{"formula": "ordered In₀.₅Al₀.₅P₀.₅Sb₀.₅", "sg": "Pmm2, no. 25", "case": "biaxial ε_∥ = -2%, (001) plane", "xc": "PBEsol+D3(BJ)", "energy relative to the unstrained cell [meV/atom]": 5.944, "mean in-plane stress, positive in tension [GPa]": -1.837}
{"formula": "PtMg₂", "sg": "Fm3̄m, no. 225", "xc": "HSE06", "volume [Å³ per atom]": 20.3}